crystal & space group & system & functional & remark & result \\
\hline
Y2Pt4InAl intermetallic & P-3m1, No. 164 & (10-10) facet, slab thickness = 3.8 Å & r2SCAN+SOC & doubtful & D(E) averaged from about 0.2 eV below to about 0.2 eV above EF 0.601 states/eV per atom \\
Hf2Cr3Mn & R-3m & neutral Hf vacancy, 24-atom cell & r²SCAN & - & mean outward displacement of first-shell atoms from the defect site -0.021 angstrom; largest atomic shift in the host crystal 0.132 angstrom \\
Au4Cu4Sn intermetallic & I4/m, No. 87 & (001) facet, slab thickness = 4.3 Å & vdW-DF2 & doubtful & work function 5.15 eV \\
In7P2As2Sb3 & I-4m2, No. 119 & substitutional sulfur on the antimony site (site 1 of 2), 1 in every 6 substituted & GGA-PBEsol & - & computed energy separation between the highest filled and lowest empty states 0.000 eV \\
GdCu2Ge2 (gadolinium copper germanide) & I4/mmm, No. 139 & - & r2SCAN+SOC & - & D(E) averaged from about 0.2 eV below to about 0.2 eV above EF 0.229 states/eV per atom; maximum spin magnetic moment on a single atom 6.800 Bohr magnetons; highest atom-resolved orbital moment mL in absolute value 0.002 Bohr magnetons \\
Hf2TaNb3C6 (hafnium tantalum niobium carbide) & P-3m1, No. 164 & neutral tantalum on the hafnium site, 36-atom supercell, elemental reference states & r²SCAN & - & E_f 0.94 eV \\
Mn12Si3Ge & Pm-3m & - & MACE-MPA-0 (machine-learned potential) & - & Voigt–Reuss–Hill shear modulus 80.01 GPa; VRH-averaged elastic modulus E 203.5 GPa; highest Γ-point phonon frequency of the simulation cell 317.9 cm^-1; excess enthalpy over a mechanical mixture of Fm-3m Mn3Ge and Fm-3m Mn3Si 4.126 meV atom⁻¹; isotropic Poisson ratio (VRH) 0.272; longitudinal sound velocity vl (polycrystalline) 5.794 km/s \\
CaInN & P4/nmm & neutral Ca vacancy, 24-atom cell & mBEEF & - & D(E) averaged from about 0.4 eV below to about 0.4 eV above EF 0.260 states/eV per atom \\
Zr2SeTe3 & P-3m1, No. 164 & 2D slab, 3-layer stack & rVV10 & - & work function 5.10 eV \\
YSc4Ir5 & P4/mmm & neutral Sc-on-Y antisite, 40-atom cell & r²SCAN & - & mean outward displacement of first-shell atoms from the defect site -0.044 angstrom; largest atomic shift in the host crystal 0.071 angstrom \\
Mn3Fe8Si5 (manganese iron silicide) & Pm-3m, No. 221 & neutral silicon on the iron site, 32-atom supercell, elemental reference states & GGA-PBEsol & - & E_f 1.79 eV \\
CaZnSbH & R-3m, No. 166 & - & TM & - & hole effective mass (harmonic mean over directions) 0.174 m_e \\
Nb2Co7 intermetallic & C2/m, No. 12 & - & HSE03 & - & D(E) averaged from about 0.2 eV below to about 0.2 eV above EF 0.455 states/eV per atom; near-EF spin polarization -2.24 %; maximum spin magnetic moment on a single atom 1.947 Bohr magnetons \\
Zn2HgO3 & C2/m & - & HSE & - & computed bandgap energy 2.12 eV \\
RhCu3Al6 & P3m1 & - & GGA-PBEsol & - & D(E) averaged from about 0.4 eV below to about 0.4 eV above EF 0.195 states/eV per atom \\
Sc5SeS5 & P-1 & Al substituting for Sc (site 2 of 3), 1 in 15 & HSE & - & substitution energy 3.43 eV \\